{"formula": "MoF5 adsorbed on Mo(110) precovered with 10.7 F per nm²", "case": "1.12 nm² cell", "xc": "r2SCAN+rVV10//rev-vdW-DF2", "remark": "the same calculation in rev-vdW-DF2 missed its lab check on clean surfaces; the layer rearranges into a higher form than its reference, and a lower one may exist; an adsorbed state may be short-lived; it may split as it lands; the layer has a lower arrangement that the search missed", "energy of adsorption (negative = exothermic) [eV]": -3.10, "ΔΔE_ads vs. clean surface (positive = weaker binding) [eV]": 1.42}
{"formula": "Si₂H₆ on clean InP(110)", "case": "associative (non-dissociative) adsorption at 0.68 nm⁻²", "xc": "r2SCAN+rVV10", "remark": "this method missed its lab check", "adsorption energy, defined as E(adsorbate/surface) − E(surface) − E(free adsorbate) [eV]": -0.63}